Simulation summary

formula & functional & remark & computed band gap including tail states [eV] \\
\hline
amorphous form of ZrSiO4 & DD-PBE0 on r2SCAN+rVV10 cells & a learned potential made the glass & 6.78 \\